Computed values

When an isolated Ir adatom on fully H-terminated diamond(111), one H per top C atom is calculated with r2SCAN+rVV10, the adatom–H bond length (shortest) at the lowest-barrier diffusion transition state is 1.63 Å, the height h at the TS of the most favorable hop, above the top atom of the clean surface is 0.74 Å, the Bader charge at the saddle point of the lowest-barrier hop is 0.34 e and the absolute Hirshfeld spin moment of the adatom at the saddle point of the easiest hop is 0.93 Bohr magnetons.